First-principles data

With PBEsol, we obtain for a sheet of InSb3Te6 (remark: doubtful) an electron affinity χ of 4.68 eV.
With HSEsol, we obtain for a sheet of Mo2SSe3 (+1% uniaxial strain in its plane, at right angles to a shortest lattice vector) (remark: doubtful) an electron affinity χ of 3.69 eV.
With HSE06, we obtain for a 2D sheet of W2S3Te (remark: doubtful) an electron affinity χ of 3.17 eV.
With PBEsol, we obtain for a 2D sheet of CdMgCl4 (uniaxial strain of +4% in the sheet plane, transverse to the shortest primitive vector) an electron affinity χ of 3.71 eV.
Calculations on a 2D sheet of GeS with HSE06 yield an electron affinity χ of 3.11 eV.
Calculations on a 2D sheet of Pb2SSe with LDA (remark: doubtful) yield an electron affinity χ of 3.34 eV.
With LDA, we obtain for a sheet of WSeTe (remark: doubtful) an electron affinity χ of 4.06 eV.
With LDA, we obtain for a 2D sheet of Ge2PBr (-2.4% uniaxial strain along the shortest lattice vector) an electron affinity χ of 4.65 eV.
With HSE06, we obtain for a 2D sheet of Bi2Sb2Se3Te3 (remark: doubtful) an electron affinity χ of 4.73 eV.
With HSE06@PBE, we obtain for a 2D sheet of MoWSe4 (biaxially strained in plane by -1.2%) (remark: doubtful: the step to a band edge, which was taken from another method's bands, may not hold here) an electron affinity χ of 3.26 eV.
With HSE06, we obtain for a sheet of Hf2S3Se an electron affinity χ of 4.90 eV.
Calculations on a sheet of LiBr with HSE06 yield an electron affinity χ of 1.65 eV.
Calculations on a 2D sheet of W2Te3S (biaxially strained in plane by +3%) with LDA (remark: doubtful) yield an electron affinity χ of 4.38 eV.
With PBE, we obtain for a 2D sheet of PbSe (biaxially strained in plane by +4.8%) an electron affinity χ of 3.39 eV.
Calculations on a sheet of HfSnS2Se2 with HSE06 (remark: doubtful) yield an electron affinity χ of 6.09 eV.
Calculations on a sheet of WTe2 (+1.5% uniaxial strain along a shortest lattice vector) with PBEsol yield an electron affinity χ of 3.65 eV.